Calculated properties

monoclinic HfO2 [P21/c], W on Hf's site next to a vacancy of Hf, charge -1, spin 1/2, about C1 symmetry, nucleus: Hf with 7 O at 2.05 to 2.21 Å, 2.11 Å from the atom with the most spin
functional: PBEsol on HSE06 geometries
remark: this charge is never the stable one; the isotropic part lacks core polarization
¹⁷⁷Hf Fermi contact hyperfine interaction: -23.8 MHz
axial part (A∥ − A_iso)/2 of the ¹⁷⁷Hf hyperfine tensor: -0.20 MHz